Formula	Symmetry	Case	Theory	Result
BaSrZr2O6	Imm2	-	DFT (PBEsol)	mean separation ⟨d⟩ between barium and its 5 closest neighbors 2.770 Å
CuZr2Sb3	P-4m2	neutral Zr vacancy, 24-atom cell, from the pure elements	DFT (PBEsol)	defect formation energy 3.03 eV
stannite Cu2CdSnS4	I-42m	neutral Cd-on-S antisite, 32-atom cell	hybrid DFT (HSE06)	calculated gap between the highest occupied and lowest unoccupied levels 0.203 eV
BaTa2O6	Pbam	(100) surface, 9.1 Å film	SevenNet-l3i5+D3(BJ) (machine-learned potential)	surface energy 0.99 J/m²